Simulation summary

r2SCAN+rVV10 run on Na2BiCuBr6 (R3, #146) finished: largest squared coupling factor of the longitudinal thickness mode = 2.9 %, maximum longitudinal piezoelectric coefficient d_33 = 15.6 pC/N, highest longitudinal piezoelectric stress constant = 0.20 C/m², largest g_33 over all crystal orientations = 239.0 mV m/N, hydrostatic charge constant (d_h) = 4.4 pC/N, highest piezoelectric charge constant in shear = 19.1 pC/N
DFT-r2SCAN run on Li2MgBr4 (Pc, #7) finished: largest squared coupling factor of the longitudinal thickness mode = 6.8 %, maximum longitudinal piezoelectric coefficient d_33 = 15.9 pC/N, highest longitudinal piezoelectric stress constant = 0.26 C/m², maximum e31,f = 0.19 C/m², largest g_33 over all crystal orientations = 340.0 mV m/N, (e31,f²/ε)_max = 0.9 GPa